First-principles data

With HISS, we obtain for a regular Si-O bond near the interface of SiO2 on GaN(1-100) (1.3 Å into the amorphous SiO2 from interface 1, total charge 0, reaction: among the atoms of Si-O + a free H atom, a step that forms O-H) (remark: one path at one site in one model; not checked against measurements) an initial-state energy vs. neutral site plus a gas-phase H atom of 0.12 eV.